First-principles data

## CdI2-type SnSe₂
G₀W₀@r²SCAN (with r²SCAN's spin-orbit coupling added) results
calculated minimum direct gap minus fundamental gap from G0W0 with spin-orbit coupling: 0.56 eV

## AgRhS₂ in R3m
G₀W₀@r²SCAN (with r²SCAN's spin-orbit coupling added) results
calculated minimum direct gap minus fundamental gap from G0W0 with spin-orbit coupling: 0.14 eV

## hexagonal BN
G₀W₀@r²SCAN results
calculated minimum direct gap minus fundamental gap from G0W0 with spin-orbit coupling: 0.48 eV

## HfSiO₄ in I4₁/amd
G₀W₀@r²SCAN (with r²SCAN's spin-orbit coupling added) results
calculated minimum direct gap minus fundamental gap from G0W0 with spin-orbit coupling: 0.38 eV